Q: What does HSE06+D3(BJ) give for BiInSe3 (R3m) (at 3 GPa)?
A: The theoretical minimum vertical band gap is 0.952 eV.